Computed values

Calculations on a neutral Al-on-In antisite defect (site 1 of 2) in AlAs₄GaIn₂ (space group R3m, #160) (supercell size: 32 atoms, reference: pure elements) with PBEsol yield a defect formation energy of -0.54 eV.
Calculations on neutral interstitial Hf in Hf₂NbS₃Te₃ (space group P3m1, #156) (supercell size: 36 atoms, reference: pure elements) with HSE06+D3(BJ) (remark: doubtful: it includes the strain energy of another functional's geometry) yield a defect formation energy of -2.56 eV.